Computed values

Within transition-state theory on rev-vdW-DF2//r2SCAN+rVV10, the reaction LaCp3 → La(C5H5)2* + C5H5* (LaCp3 = tris(cyclopentadienyl)lanthanum) on a-HfO$_2$ (6.7 OH/nm²) (A = 1.19 nm², P = 10 Pa) (remark: this method missed its lab check on sticking probabilities; one patch of a glass that a learned potential made; the product can fall back, so it assumes a further step that takes 1 s; with estimated vibrations) is found to have a log10 of the site-normalized net reaction rate in s⁻¹ at 150 °C, with competing channels neglected of -3.4, a log10 of the site-normalized net reaction rate in s⁻¹ at 250 °C, with competing channels neglected of -5.5, a log10 of the site-normalized net reaction rate in s⁻¹ at 350 °C, with competing channels neglected of -7.0 and a log10 of the site-normalized net reaction rate in s⁻¹ at 450 °C, with competing channels neglected of -8.2.
The reaction [C6H5N]H* + AlH3(NMe3) → [C6H5N]AlH2(NMe3)* + H2 (AlH3(NMe3) = trihydrido(trimethylamine)aluminium) at a full inhibitor layer of aniline (bound by aniline → C6H6N* + ½ H2; 5.4 per nm²) on clean (111) surface of copper (A = 1.48 nm², P = 10 Pa) was studied in transition-state theory on rev-vdW-DF2//r2SCAN+rVV10 (remark: not checked against measurements; from a constrained structure, not a true saddle; the final products' energy is unknown; with estimated vibrations), where its log10 of the site-normalized net reaction rate in s⁻¹ at 150 °C, with competing channels neglected equals -50.0, its log10 of the site-normalized net reaction rate in s⁻¹ at 250 °C, with competing channels neglected equals -40.4 and its log10 of the site-normalized net reaction rate in s⁻¹ at 350 °C, with competing channels neglected equals -33.9.
The reaction Ru(tmm)(CO)3 → Ru(tmm)(CO)2* + CO (Ru(tmm)(CO)3 = tricarbonyl(trimethylenemethane)ruthenium) on α-cristobalite SiO$_2$(101) with a surface OCH$_3$ density of 4.9 nm⁻² (A = 1.63 nm², P = 10 Pa) was studied in transition-state theory on HSE06-D3(BJ)//r2SCAN+rVV10 (remark: r2SCAN+rVV10 missed its lab check on sticking probabilities), where its log10 of the site-normalized net reaction rate in s⁻¹ at 150 °C, with competing channels neglected equals -17.2, its log10 of the site-normalized net reaction rate in s⁻¹ at 250 °C, with competing channels neglected equals -13.9, its log10 of the site-normalized net reaction rate in s⁻¹ at 350 °C, with competing channels neglected equals -11.7 and its log10 of the site-normalized net reaction rate in s⁻¹ at 450 °C, with competing channels neglected equals -10.0.
Within transition-state theory on r2SCAN+rVV10, the reaction RuCpEt(CO)2 → Ru(C5H5)Et(CO)* + CO* (RuCpEt(CO)2 = dicarbonyl(cyclopentadienyl)(ethyl)ruthenium) at a full inhibitor layer of aniline (bound by aniline → C6H6N* + ½ H2; 4.5 per nm²), less one molecule per cell, on clean TiN(100) surface (A = 1.78 nm², P = 10 Pa) (remark: not checked against measurements; from a constrained structure, not a true saddle; the product can fall back, so it assumes a further step that takes 1 s; with estimated vibrations) is found to have a log10 of the site-normalized net reaction rate in s⁻¹ at 150 °C, with competing channels neglected of -26.1, a log10 of the site-normalized net reaction rate in s⁻¹ at 250 °C, with competing channels neglected of -24.3 and a log10 of the site-normalized net reaction rate in s⁻¹ at 350 °C, with competing channels neglected of -23.0.
Within transition-state theory on optB88-vdW//r2SCAN+rVV10, the reaction [C4H9S]* + AlMe2(OiPr) → Me* + [C4H9S]AlMe(OiPr) (AlMe2(OiPr) = isopropoxodimethylaluminium) at a full inhibitor layer of butanethiol (bound by BuSH → C4H9S* + ½ H2; 6.1 per nm²) on clean (110) surface of tungsten (A = 1.48 nm², P = 10 Pa) (remark: not checked against measurements; an inhibitor lifts off the surface, over an unknown barrier; from a constrained structure, not a true saddle; the final products' energy is unknown; with estimated vibrations) is found to have a log10 of the site-normalized net reaction rate in s⁻¹ at 150 °C, with competing channels neglected of -39.3, a log10 of the site-normalized net reaction rate in s⁻¹ at 250 °C, with competing channels neglected of -32.3 and a log10 of the site-normalized net reaction rate in s⁻¹ at 350 °C, with competing channels neglected of -27.6.
The reaction Ru(tmm)(CO)3 → C7H5O3Ru* + H* (by C-H scission; Ru(tmm)(CO)3 = tricarbonyl(trimethylenemethane)ruthenium) at a full inhibitor layer of butanoic acid (bound by nPrCOOH → C4H7O2* + ½ H2; 6.3 per nm²) on clean (0001) surface of ruthenium (A = 1.57 nm², P = 10 Pa) was studied in transition-state theory on optB88-vdW//r2SCAN+rVV10 (remark: not checked against measurements; from a constrained structure, not a true saddle; the final products' energy is unknown; the inhibitors move aside, over an unknown barrier; with estimated vibrations), where its log10 of the site-normalized net reaction rate in s⁻¹ at 150 °C, with competing channels neglected equals -84.4, its log10 of the site-normalized net reaction rate in s⁻¹ at 250 °C, with competing channels neglected equals -68.5 and its log10 of the site-normalized net reaction rate in s⁻¹ at 350 °C, with competing channels neglected equals -57.7.